First-principles data

Calculations on the reaction IrCp(CO)2* + O* → IrCp(CO)* + CO2* on Ir(100) with r2SCAN+rVV10//rev-vdW-DF2 (remark: this method puts whole depositions too far uphill; an adsorbate's ring lies on the surface, and has nearly left its metal) yield a reaction energy relative to isolated adsorbed species, without coadsorbate interactions of 0.38 eV.
Calculations on the reaction HCOOH* → CHOH* + O* on Ru(0001) precovered with 2.9 CH2CHCH2 per nm² (1.02 nm² cell) with r2SCAN+rVV10//rev-vdW-DF2 (remark: not checked against measurements; an adsorbed state may be short-lived) yield a reaction energy relative to isolated adsorbed species, without coadsorbate interactions of -0.47 eV.
Calculations on the step Rh(C8H12)* → Rh(cyclo-CH2CH2CHCHCH2CHCHCH)* + H* on Rh(100) (cod: 1,5-cyclooctadiene) with RPBE//rev-vdW-DF2 (remark: this method puts whole depositions too far uphill) yield a reaction energy relative to isolated adsorbed species, without coadsorbate interactions of 0.67 eV.
Calculations on decomposition of Al(C2H5)F* to AlF* + C2H5* on D0₂₃-structured (I4/mmm) ZrAl3(110) with Al termination with rev-vdW-DF2 (remark: this method puts whole depositions too far uphill) yield a reaction energy relative to isolated adsorbed species, without coadsorbate interactions of 0.55 eV.
With HSE06-D3(BJ)//r2SCAN+rVV10, we obtain for the reaction Cl* + H* → HCl(g) (recombinative desorption) at neighbouring atoms of two dimers in one row (Ge-Cl and Ge-H) on otherwise H-covered 2×1 Ge(001) under an in-plane strain of −1.5% (2.48 nm² slab cell) (remark: not checked against measurements) a net reaction energy to the desorbed, separated products of 2.36 eV, an energy of reaction to the adsorbed products (desorption not included) of 2.12 eV and an energy needed to release the adsorbed product into the gas phase of 0.23 eV.